Computed values

## cubic CaS(100)/orthorhombic KNbO₃(100)
r2SCAN+rVV10 results
work of separation: 0.453 J/m^2
minimum interfacial distance: 2.51 Å
potential step due to the interface dipole: 1.77 eV

## interface of AlₓGa₁₋ₓN (x = 0.4375) with AlN, strained to AlN (0001)
HSE06 with spin–orbit coupling results
remark: this method failed a lab check: barrier for holes
VBO (Al₀.₄₃₇₅Ga₀.₅₆₂₅N − AlN): 0.476 eV

## cubic K₂SnCl₆(110)/cubic Mg₂Sn(110) heterostructure
r2SCAN+rVV10 with HSE06 band edges results
VBO (K₂SnCl₆ − Mg₂Sn): -4.01 eV
CBO (K₂SnCl₆ − Mg₂Sn): -0.358 eV

## interface of InAs with In₀.₂₅Ga₀.₇₅As₀.₇₅Sb₀.₂₅, strained to InP (001)
HSE06 with spin–orbit coupling results
CBO (In₀.₂₅Ga₀.₇₅As₀.₇₅Sb₀.₂₅ − InAs): 0.338 eV
VBO (InAs − In₀.₂₅Ga₀.₇₅As₀.₇₅Sb₀.₂₅): -0.123 eV
calculated energy gap of InAs: 0.319 eV
calculated energy gap of In₀.₂₅Ga₀.₇₅As₀.₇₅Sb₀.₂₅: 0.534 eV

## NiSb on BeTe(110)
r2SCAN with HSE06 band edges results
remark: this method failed a lab check: a barrier's change between two contacts on one III–V crystal; this method failed a lab check: a barrier's change between two nitrides or other such compounds on Si or Ge
Schottky barrier Φ_n: 1.76 eV
Schottky barrier Φ_p: 0.653 eV

## Fm-3m Ar(110) on Cmc21 K2S3(100), fit 4
r2SCAN+rVV10 with HSE06 band edges results
VBO (Ar − K₂S₃): -5.51 eV
CBO (Ar − K₂S₃): 2.53 eV

## Pnma Ca2Sn(001) on Fm-3m SrO(100)
r2SCAN+rVV10 with HSE06 band edges results
VBO (Ca₂Sn − SrO): 4.26 eV
CBO (Ca₂Sn − SrO): -0.140 eV

## δ-NbN(100)/rock-salt MgO(100), coincidence cell 2
r2SCAN+rVV10 results
minimum interfacial distance: 2.13 Å
potential step due to the interface dipole: 1.50 eV

## cubic AgCl(100)/orthorhombic La₂TiO₅(100)
r2SCAN+rVV10 results
work of separation: 1.04 J/m^2
minimum interfacial distance: 2.21 Å
potential step due to the interface dipole: 0.179 eV

## P42/mnm RuO2(100) on P42/mnm ZnF2(100), fit 4
r2SCAN+rVV10 with HSE06 band edges results
remark: this method failed a lab check: a barrier's change between two metals on one substrate
Schottky barrier Φ_n: 2.45 eV
Schottky barrier Φ_p: 3.70 eV

## cubic CaO(100) with a hexagonal La(0001) overlayer
r2SCAN+rVV10 with HSE06 band edges results
remark: this method failed a lab check: a barrier's change between two metals on one substrate
Schottky barrier Φ_n: 1.00 eV
Schottky barrier Φ_p: 4.31 eV

## TaRu₂Be (space group Fm-3m)
DFT-r2SCAN results
rigidity modulus: 85 GPa
Young's modulus of elasticity: 230 GPa

## P6/mmm LaCu2(10-10) on Pnma La2TiO5(001)
r2SCAN+rVV10 results
remark: this method failed a lab check: work of separation
work of separation: 1.58 J/m^2

## rhombohedral BaSnF₆(01-12) with a cubic BaNbO₃(110) overlayer
r2SCAN+rVV10 with HSE06 band edges results
remark: this method failed a lab check: a barrier's change between two metals on one substrate
Schottky barrier Φ_n: 0.762 eV
Schottky barrier Φ_p: 6.99 eV

## c-BN(100) with a TiSi₂(010) [Cmcm] overlayer, coincidence cell 2
r2SCAN+rVV10 with HSE06 band edges results
remark: this method failed a lab check: a barrier's change between two metals on one substrate
Schottky barrier Φ_n: 4.09 eV
Schottky barrier Φ_p: 1.71 eV

## TiAl/ZnTe(110)
r2SCAN with HSE06 band edges results
remark: this method failed a lab check: a barrier's change between two contacts on one III–V crystal; this method failed a lab check: a barrier's change between two nitrides or other such compounds on Si or Ge
Schottky barrier Φ_n: 1.10 eV
Schottky barrier Φ_p: 0.864 eV